2H-MoS<sub>2</sub>, Zn<sub>i</sub>, with the pure elements as reservoirs by DFT-HSE06 (remark: a lower state may be missing; not checked against measurements) → defect formation enthalpy with the Fermi energy at midgap 1.60 eV, most stable charge state with the Fermi level at midgap 1 e, formation energy at the VBM for charge state +2 0.30 eV, formation energy at the VBM for charge state +1 0.88 eV, formation energy at the VBM for charge state 0 1.78 eV
amorphous Ta<sub>2</sub>O<sub>5</sub> with 4.7×10¹⁴ OH/cm², reaction O-H* + Ru(tmm)(CO)3 → O-Ru(CO)3(tmm·H)* (Ru(tmm)(CO)3 = tricarbonyl(trimethylenemethane)ruthenium) at a full inhibitor layer of trimethoxy(propyl)silane (bound by Si(nPr)(OMe)3 + H* → SiC5H13O2* + CH4O; 1.6 per nm²), less one molecule per cell,, 1.27 nm² cell by r²SCAN+rVV10 (remark: not checked against measurements; one patch of a glass that a learned potential made; the slab has a lower form) → transition-state energy referenced to the reactants at infinite separation 0.42 eV, E<sub>TS</sub> − E<sub>IS</sub>, with the adsorbed state as initial state (IS) 1.13 eV, transition-state destabilization by the inhibitor (positive if raised), inhibited minus uninhibited surface at their respective best sites 0.16 eV, reaction energy to the adsorbed products, relative to the separated reactants -0.97 eV
amorphous SiO<sub>2</sub> with 4.1×10¹⁴ OH/cm², reaction [C4H12NSi]* + Ru(C6H6)(chd) → [C4H12NSi]Ru(C6H6)* + chd (Ru(C6H6)(chd) = (benzene)(1,3-cyclohexadiene)ruthenium) at a full inhibitor layer of bis(dimethylamino)dimethylsilane (bound by SiMe2(NMe2)2 + H* → SiC4H12N* + C2H7N; 2.1 per nm²), less one molecule per cell,, 1.45 nm² cell by ωB97M-V//r²SCAN+rVV10 (remark: not checked against measurements; a spectator ligand has slipped on or left its metal; an unconfirmed saddle; one patch of a glass that a learned potential made; the reference layer relaxed to a lower form; the slab has a lower form) → transition-state energy referenced to the reactants at infinite separation 1.98 eV, E<sub>TS</sub> − E<sub>IS</sub>, with the adsorbed state as initial state (IS) 2.92 eV
H at an interstitial site in amorphous Ga-Zn oxide (Ga:Zn = 1:2 at. ratio), charge +1, as a hydroxyl whose O is bonded to Ga at 2.04 Å, Zn at 2.08 Å, with the next O 2.01 Å from H by DFT-r2SCAN (remark: a learned potential made the glass; this method's wavenumbers just missed their lab check) → harmonic vibrational frequency of the O-H stretch 3472 cm-1, O–H distance 0.979 Å, q<sub>Bader</sub>(H) 0.59 e